low-density a-InGaZnO4 model with ρ = 5.24 g·cm⁻³, O atom (bonded to 2 In and 2 Zn at 2.09 to 2.18 Å), pristine, quenched model 4
functional: r2SCAN with semicore states
remark: such values missed their lab check; a learned potential made the glass
¹⁷O quadrupole coupling constant (C_Q): 3.50 MHz